DFT results

crystal  space group  system  functional  remark  result
reaction Mo(N(CH3)2)4* + H* → Mo(N(CH3)2)3* + HN(CH3)2* on Mo/N-terminated β-Mo2N(001)  -  -  r2SCAN+rVV10//rev-vdW-DF2  the same calculation in rev-vdW-DF2 missed its lab check; may include the slab's own magnetism; a lower path, on which other bonds change too, may exist  barrier height from the separately adsorbed reactants 1.38 eV
gas-phase dissociation AlCl2(NMe2) → AlCl2 + NMe2  -  -  ωB97M-V//ωB97X-D3(BJ)  not checked against measurements  dissociation energy at 0 K 4.05 eV
Hf segregated at the Σ5 (310)[001] symmetric tilt grain boundary in fcc Cu  -  one solute per 0.81 nm² of boundary area  r²SCAN  only its sign was checked against measurements  Rice-Wang ΔW_sep per solute, most favorable free-surface site on either side of the fracture (< 0 embrittling) 1.23 eV; segregation-induced change in ideal work of fracture per unit area, solute at its most stable site on either fracture surface 0.24 J m⁻²
gas-phase proton-transfer reaction AlF3 + H2O2 → Al(OOH)F2 + HF  -  -  transition-state theory with Eckart tunneling on r2SCAN-D4//ωB97X-D3(BJ)  the same calculation in ωB97M-V missed its lab check on rates; overstated, as the saddle lies below the reactants; the pair may be trapped as a complex  log10 of the high-pressure-limit rate constant (cm³ molecule⁻¹ s⁻¹) at 100 °C -13.1; log10 of the high-pressure-limit rate constant (cm³ molecule⁻¹ s⁻¹) at 200 °C -12.8; log10 of the high-pressure-limit rate constant (cm³ molecule⁻¹ s⁻¹) at 300 °C -12.8; log10 of the high-pressure-limit rate constant (cm³ molecule⁻¹ s⁻¹) at 400 °C -12.8
H2_ad → 2 H_ad on Rh(111) with a preadsorbed H layer of 13.9 atoms nm⁻²  -  slab cell with a surface area of 1.01 nm²  optB88-vdW//rev-vdW-DF2  not checked against measurements  reaction energy with each species adsorbed separately -0.70 eV
3C-SiC  F-43m  Ba_C center, net charge +4 e  PBEsol (partly with r2SCAN force constants) + T-matrix  not checked against measurements; the defect's scattering is probably a little low; a weak resonance can come from the cell's size; from a small supercell, whose images affect the defect strongly  frequency of resonant phonon scattering 2.0 THz
interstitial hydrogen in amorphous indium gallium zinc oxide (In:Ga:Zn = 3:1:2)  -  N = 168 atoms, sample 3, EF − E_CBM = 0, with respect to ½H2  DD-PBE0  a learned potential made the glass; not checked against measurements  minimum formation energy among the sites for charge +1 -0.94 eV; defect formation energy at the lowest-energy site (q = -1, only the hydride counted for q = -1) 0.43 eV; defect formation energy at the lowest-energy site (q = -1, OH beside two trapped electrons) 0.00 eV
(001)-oriented anatase TiO2 after surface hydroxylation (4.7 × 10¹⁴ terminal OH groups/cm²)  -  Si atom (bonded to N and 3 C) of intact adsorbed SiMe3(NMe2), coverage 0.78 × 10¹⁴ cm⁻²  r2SCAN ΔSCF on r2SCAN+rVV10 geometries  its lab check passed, but had no case like this; the real surface's full reconstruction is left out; at best metastable, as a reacted form is lower  Si 2p3/2 binding energy (referenced to the vacuum level of the adsorbate-free surface, calibrated to one measured line) 105.92 eV
amorphous HfO2 with 6.7 OH per nm²  -  reaction Hf(NMe2)4 → HfC8H24N4(H)* (in which the surface's O-H bond parts, with what it took from the surface in brackets; Hf(NMe2)4 = tetrakis(dimethylamido)hafnium) at a full inhibitor layer of (dimethylamino)trimethylsilane (bound by SiMe3(NMe2) + H* → SiC3H9* + C2H7N; 2.5 per nm²), less one molecule per cell,, 1.19 nm² cell  HSE06-D3(BJ)//r2SCAN+rVV10  not checked against measurements; from a constrained structure, not a true saddle; one patch of a glass that a learned potential made  energy of the transition state with respect to the separated reactants -0.95 eV; Ea from the adsorbed state 0.30 eV; ΔETS = ETS(with inhibitor) − ETS(without inhibitor), best site on each surface 1.52 eV
reaction AlH(dmap)* → AlH* + dmap* on Al-terminated θ-CuAl2(001)  -  dmap: 1-dimethylamino-2-propoxide  harmonic transition-state theory on optB88-vdW//rev-vdW-DF2  the same calculation in rev-vdW-DF2 missed its lab check on barriers; DFT didn't follow the whole path  lg(k_fwd/s⁻¹) at 200 °C 0.8; lg(k_fwd/s⁻¹) at 300 °C 2.9; lg(k_fwd/s⁻¹) at 400 °C 4.4; log10 of the reverse rate constant in s⁻¹ at 300 °C, per site at unit coverages 3.7
MoF6 adsorbed on the clean C54 TiSi2(001) surface  -  adsorbed without dissociation, 0.64/nm²  rev-vdW-DF2  the slab relaxes otherwise than in r2SCAN+rVV10; partly dissociated, with a bond stretched by over 18%; the thin slab distorts; the surface is metastable, as it has a lower form; at best metastable, as a reacted form is lower in r2SCAN+rVV10; a bond of the surface opens  shortest bond length between an F atom of the adsorbate and an Ti atom of the surface 1.93 Å
wurtzite-type Al0.75Sc0.25N with boron substituted on 8.33% of the cation sites  -  film orientation (0001), 0% biaxial strain, single quasi-random Al32Sc12B4N48 supercell, mono-domain  LDA  not checked against measurements  e33 2.53 C/m²; e31 -0.61 C/m²; e15 -0.27 C/m²; e31,f -2.04 C/m²